First-principles data

hexagonal VMoS4 (P-6m2, no. 187), +1% uniaxial strain along [1-100] by PBE+D3(BJ) => density of states within about 0.2 eV of the Fermi level 0.308 states/eV per atom, spin polarisation near the Fermi level -39.27 %, largest spin moment on one atom 0.704 μB, energy relative to the unstrained cell 0.964 meV/atom, uniaxial stress, positive in tension 1.929 GPa
trigonal Mo2RuSi6 (P-3m1, no. 164) by PBEsol => density of states within about 0.2 eV of the Fermi level 0.538 states/eV per atom
rhombohedral FeCo (R-3m, no. 166) by PBEsol => density of states within about 0.2 eV of the Fermi level 1.264 states/eV per atom, mean Fermi velocity 2.720 10⁵ m/s, spin polarisation near the Fermi level -35.66 %, largest spin moment on one atom 2.376 μB; vs experiment: Fe0.5Co0.5 (B2, Pm-3m): ordered moment 3 μB (for Fe, ordered alloy, approximate value, polarised neutron diffraction)
orthorhombic PtCo5Fe4 (Cmmm, no. 65), +1% uniaxial strain along [001] by PBEsol => density of states within about 0.2 eV of the Fermi level 0.963 states/eV per atom, spin polarisation near the Fermi level -64.25 %, largest spin moment on one atom 2.582 μB, energy relative to the unstrained cell 0.786 meV/atom, uniaxial stress, positive in tension 2.333 GPa
orthorhombic VNbP2 (Imm2, no. 44) by PBE (remark: doubtful) => density of states within about 0.2 eV of the Fermi level 0.237 states/eV per atom
orthorhombic ordered Si2.5Ge0.5C2 (Imm2, no. 44) by TPSS => density of states within about 0.2 eV of the Fermi level 0.079 states/eV per atom
tetragonal PbSiGe2 (P-4m2, no. 115), -1% biaxial strain in the (001) plane by rev-vdW-DF2 => density of states within about 0.2 eV of the Fermi level 0.131 states/eV per atom, energy relative to the unstrained cell 1.451 meV/atom, mean in-plane stress, positive in tension -0.847 GPa
iron telluride, free-standing 2D crystal by WC (remark: doubtful) => density of states within about 0.2 eV of the Fermi level 0.570 states/eV per atom, spin polarisation near the Fermi level 7.65 %